Simulation summary

| Compound | Space group | System | Theory | Result |
|---|---|---|---|---|
| CsKAgInCl6 | P42/mmc | - | PBEsol | lattice constant a 7.341 angstrom; length of lattice vector c 10.29 angstrom; calculated density 3.636 g/cm^3; mean nearest-neighbour distance 2.745 angstrom |
| rhombohedral MoSTe | R3m | -1.5% (0001) biaxial strain | PBE+rVV10L | volume 21 Å³/atom |